According to hybrid DFT (HSE06), Cd1 Mn1 Te2 (Pmm2) (remark: not the ground state) has an E_f of -0.66 eV/atom.
At the DFT-PBEsol level, SrGa₂O₄ (strontium gallate) (P2₁) shows an E_f of -2.28 eV/atom.
According to r2SCAN+rVV10, Ru4SnN2O (P-6m2) (remark: doubtful: it includes the strain energy of another functional's geometry) has an E_f of 0.20 eV/atom.
According to DFT-PBEsol, CaAg2S2 (P-3m1) has an E_f of -0.90 eV/atom.
At the PBEsol+D3 level, Cs2MgPbS4 (I-42m) shows an E_f of -1.14 eV/atom.
According to hybrid DFT (HSE06), Be1 H1 Mg1 P1 (P3m1) has an E_f of -0.38 eV/atom.
According to DFT-PBEsol, Li1 Na1 O4 Pd3 (Imm2) has an E_f of -0.92 eV/atom.
At the r2SCAN+D3(BJ) level, AgSbAsF12 (P1) shows an E_f of -2.14 eV/atom.
According to optPBE-vdW, In1 Pd1 Pt1 (C2/m) has an E_f of -0.43 eV/atom.
At the DFT-PBEsol level, B2 Ru1 Ti2 (P4/mbm) shows an E_f of -0.94 eV/atom.
At the hybrid DFT (HSE06) level, Al1 Au1 Cu1 Zn1 (F4̄3m) shows an E_f of -0.25 eV/atom.
According to MS-PBEl, ordered PdAl₀.₂₅Ga₀.₇₅ (Im3̄m) has an E_f of -0.71 eV/atom.
According to DFT (r2SCAN), AuSiAs (R3m) has an E_f of -0.11 eV/atom.
At the r2SCAN-L level, Ag2 Ba1 Hf1 S2 Se2 (C2) shows an E_f of -1.22 eV/atom.
Experimentally, MgAl2O4 (Fd-3m) has a formation enthalpy of -552.8 kcal/mol (spinel, 298 K). According to OFR2, magnesium aluminate spinel has an E_f of -3.05 eV/atom.
According to DFT (LDA), Al1 Ga3 In3 P7 (R3m) (remark: doubtful: it includes the strain energy of another functional's geometry) has an E_f of -0.31 eV/atom.
According to SCAN, Al1 C2 Hf5 (P6̄m2) (remark: doubtful: it includes the strain energy of another functional's geometry) has an E_f of -0.67 eV/atom.
At the hybrid DFT (HSE06) level, In2 Nb1 V5 (I4/mmm) shows an E_f of -0.02 eV/atom.
At the DFT-PBEsol level, Ag1 C3 Cu2 N3 S3 (Cm) shows an E_f of 0.20 eV/atom.
At the DFT (LDA) level, Hf1 Pt4 Se9 Te1 (P3m1) (remark: doubtful: it includes the strain energy of another functional's geometry) shows an E_f of -0.53 eV/atom.
According to PET-OMAD-S (machine-learned potential), Ag3 B1 (P6₃22) (remark: doubtful: it relaxed to a cell whose proportions differ from the given one's by over 8%) has an E_f of 0.49 eV/atom.
According to DFT-PBEsol, Hf1 N4 Ta1 Ti2 (Pmm2) has an E_f of -1.67 eV/atom.
According to DFT-PBEsol, As1 Cu1 Zn2 (Fm3̄m) has an E_f of 0.21 eV/atom.
At the PET-OMat-S (machine-learned potential) level, As4 B3 Ga3 Sb2 (P3m1) shows an E_f of 0.16 eV/atom.
At the MS2 level, AuInSn2 (P4/mmm) shows an E_f of -0.07 eV/atom.
According to vdW-DF-cx, Mo1 Ru6 Ti1 (P4/mmm) (remark: doubtful: it includes the strain energy of another functional's geometry) has an E_f of -0.09 eV/atom.
According to DFT-PBEsol, Ag2 Al1 La1 (R3̄m) has an E_f of -0.29 eV/atom.
According to DFT (r2SCAN), Sr2ScSbO6 (I4/m) has an E_f of -2.97 eV/atom.
At the rVV10 level, Hf1 Pt2 Se5 Te1 (P3m1) shows an E_f of -0.64 eV/atom.
According to DFT (r2SCAN), Lu1 Mg1 Zn1 (P6̄2m) has an E_f of -0.27 eV/atom.
According to DFT (r2SCAN), Ag1 Mo4 Ru1 W2 (Pmmm) has an E_f of 0.29 eV/atom.
According to MACE-MPA-0 (machine-learned potential), In1 K1 S1 Te1 (Cc) has an E_f of -0.81 eV/atom.